{"compound": "Sc2Se3", "space_group": "No. 70", "method": "r2SCAN meta-GGA", "mass density [g/cm3]": 4.48, "decomposition energy ΔEd (compound minus competing phases) [meV atom⁻¹]": -100, "atomization energy per atom [eV per atom]": 5.10, "experiment": "density = 4.55 g/cm³ (Sc2S3 type, orthorhombic, 298 K), cohesive energy = 4.91 eV per atom (heats of formation)"}
{"compound": "Na2CuFe3O8", "space_group": "No. 12", "method": "r2SCAN meta-GGA", "remark": "the magnetic order is undecided", "maximum local moment m_max [μ_B]": 2.98, "magnetisation μ0M [T]": 0.35, "FM stabilisation energy against the most favourable competing order [meV per magnetic atom]": -57.8}
{"compound": "Na3HgF5", "space_group": "Cmmm", "method": "r2SCAN meta-GGA", "magnetic moment [μB per atom]": 0.0}
{"compound": "ilmenite-type ZnMnO3", "method": "r2SCAN meta-GGA", "heat of formation [eV per atom]": -1.9}